DFT results

With r2SCAN-L, we obtain for Pd(Ni) (site 2 of 2) in Ni₆InSn [P6̄m2] (1/18 substitution) (remark: doubtful: it includes the strain energy of another functional's geometry) a substitution energy of -0.17 eV.